First-principles data

[r2SCAN+rVV10] rock-salt CoO [Fm-3m]: largest atomic moment = 2.50 μB, magnetisation = 0.00 T [observed: ordered moment = 3.8 μB (rock salt, for Co)]